Computed values

transition-state theory on r²SCAN+rVV10 (no better than guessing on published processes) predicts that the initial uptake of MoO2Cl2 after the inhibitor acetylacetone (enol) (100 Pa; a layer with a one-molecule gap in each cell wherever it stays) on clean Co(0001) vs. amorphous HfO₂ with 6.7 OH/nm² (precursor pressure of 10 Pa) (remark: this method missed its lab check on sticking probabilities; first steps on ideal surfaces, not a film's selectivity; one patch of a glass that a learned potential made; this approach missed its lab check on selectivity; uptake on Co(0001) may be too high; uptake on HfO2 is rough) has a decadic logarithm of the uptake rate ratio r(Co(0001))/r(HfO₂) at 250 °C of 0.0 and a decadic logarithm of the uptake rate ratio r(Co(0001))/r(HfO₂) at 400 °C of 0.1.